r2SCAN+rVV10 on rescaled rev-vdW-DF2 geometries run on inward diffusion of B at the Si-terminated C54-TiSi2(111) surface, axes a < b < c, 1.5 B atoms/nm², from its most stable site on the surface to that up to 2.15 Å deep (remark: not checked against measurements; the clean surface is partly reconstructed) finished: zero-point-exclusive overall barrier height = 0.94 eV
rev-vdW-DF2 run on near-surface diffusion of atomic H into the Ru(0001) slab, hydrogen at 1.7 atoms per nm², moving from its lowest energy minimum at depths up to 2.15 Å to its lowest at depths of 2.15 to 4.3 Å finished: zero-point-exclusive overall barrier height = 0.60 eV, zero-point vibrational energy (ZPVE) correction to the barrier height = 0.04 eV, rate prefactor ν at 300 °C = 8.9e+12 s⁻¹
rev-vdW-DF2 run on outward hopping of atomic N at the Ta(110) facet, nitrogen at 1.6 atoms per nm², moving from its lowest energy minimum at depths of 2.15 to 4.3 Å to its lowest at depths up to 2.15 Å finished: zero-point-exclusive overall barrier height = 1.95 eV, zero-point vibrational energy (ZPVE) correction to the barrier height = -0.04 eV, rate prefactor ν at 300 °C = 8.5e+12 s⁻¹
r2SCAN+rVV10 run on bare a-HfO2, etch step *Hf + *OH + HBr(g) → *Hf-Br + H2O(g) (HBr turning OH into H2O; once the site has reacted with 1 HBr), 1.19 nm² surface cell (remark: not checked against measurements; a better way to the gas may need less; one patch of a glass that a learned potential made; the barrier may be largely the molecule's release from another site) finished: highest overall barrier between any state and a later state, with the desorption step counted = 1.59 eV
r2SCAN+rVV10 run on GaAs(110), with one OH on each top Ga and one H on each top As, etch step *Ga + *AsH + HF(g) + HF(g) → *Ga-F + *AsH-H + HF(g) (HF splitting its H-F bond over Ga and AsH, with a second HF as the proton's relay), 1.35 nm² surface cell (remark: not checked against measurements; a better way to the gas may need less; the surface is metastable, as it has a lower form) finished: highest overall barrier between any state and a later state, with the desorption step counted = 2.62 eV
RPBE//r2SCAN+rVV10 run on hydroxylated α-Al2O3(0001) surface (15.3 bridging OH nm⁻²), reaction O-H* + CoCp2 → O-Co(C5H5)* + CpH (first ligand exchange), 1.37 nm² surface cell (remark: r2SCAN+rVV10 missed its lab check on barriers; a higher saddle may lie on the way; a lower path may exist; a spin crossing wasn't calculated; includes a rearrangement after desorption; its electronic state is in doubt; the path was followed in a higher electronic state) finished: energetic span δE, max(Ej − Ei) with state j after state i, desorption included = 3.49 eV
BEEF-vdW on rescaled rev-vdW-DF2 geometries run on penetration of atomic oxygen into the silicon-terminated (110) surface of Mo3Si, starting at the energetically preferred surface site and ending at the preferred site in the first 2.15 Å below the surface, 1.5 O atoms/nm² (remark: not checked against measurements) finished: zero-point-exclusive overall barrier height = 3.03 eV
HSE06-D3(BJ)//r2SCAN+rVV10 run on hydroxylated m-ZrO2(-111) [4.5 bridging OH nm⁻²], etch step *Zr + *OH + HCl(g) → *Zr-Cl + H2O(g) (HCl turning OH into H2O), 1.33 nm² surface cell (remark: not checked against measurements; no saddle was found) finished: highest overall barrier between any state and a later state, with the desorption step counted = 1.21 eV
RPBE on rescaled rev-vdW-DF2 geometries run on inward diffusion of B at the ferromagnetic Co(0001) surface, boron at 2.1 atoms per nm², moving from its lowest energy minimum at depths up to 2.15 Å to its lowest at depths of 2.15 to 4.3 Å (remark: not checked against measurements; a lower route may have been missed) finished: zero-point-exclusive overall barrier height = 1.73 eV
BEEF-vdW on rescaled rev-vdW-DF2 geometries run on N diffusion into the stepped Mo(321) surface, nitrogen at 1.8 atoms per nm², moving from its lowest energy minimum at depths up to 2.15 Å to its lowest at depths of 2.15 to 4.3 Å finished: zero-point-exclusive overall barrier height = 1.21 eV
HSE06-D3(BJ)//r2SCAN+rVV10 run on Si(111) covered by 1 ML F (one per top Si atom), etch step (*Si)3Si• + CF3I(g) → (*Si)3SiI + CF3(g) (the dangling bond taking I from CF3I), 1.15 nm² surface cell (remark: this method missed its lab check on barriers; no saddle was found; semilocal DFT tends to lower or remove radicals' barriers; the barrier from the intact adsorbed state is unknown) finished: highest overall barrier between any state and a later state, with the desorption step counted = 0.12 eV
BEEF-vdW on rescaled rev-vdW-DF2 geometries run on migration of the N atom from a deeper site toward the Si-terminated (021) surface of ZrSi2, axes c < a < b, 1.6 N atoms/nm², from its most stable site up to 2.58 Å deep to that on the surface (remark: not checked against measurements; a host atom moved far off its site) finished: zero-point-exclusive overall barrier height = 0.33 eV
r2SCAN+rVV10 on rescaled rev-vdW-DF2 geometries run on penetration of atomic fluorine into the silicon-terminated (112) surface of tetragonal-phase MoSi2, starting at the energetically preferred surface site and ending at the preferred site in the first 2.15 Å below the surface, 1.2 F atoms/nm² (remark: not checked against measurements; the saddle leads to a state with a displaced host atom) finished: zero-point-exclusive overall barrier height = 5.18 eV
rev-vdW-DF2 run on inward diffusion of S at the Rh(111) surface, 1.8 S atoms/nm², from its most stable site up to 2.15 Å deep to that 2.15 to 4.3 Å deep (remark: not checked against measurements; a host atom moved far off its site; the saddle leads to a state with a displaced host atom) finished: zero-point-exclusive overall barrier height = 2.85 eV
r2SCAN+rVV10 on rescaled rev-vdW-DF2 geometries run on near-surface diffusion of atomic N into the Cu(100) slab, nitrogen at 1.7 atoms per nm², moving from its lowest energy minimum at depths up to 2.15 Å to its lowest at depths of 2.15 to 4.3 Å finished: zero-point-exclusive overall barrier height = 0.58 eV
RPBE on rescaled rev-vdW-DF2 geometries run on O outdiffusion at θ-CuAl2(001) (Al termination), oxygen at 1.4 atoms per nm², moving from its lowest energy minimum at depths of 2.15 to 5 Å to its lowest at depths up to 2.15 Å (remark: not checked against measurements) finished: zero-point-exclusive overall barrier height = 1.13 eV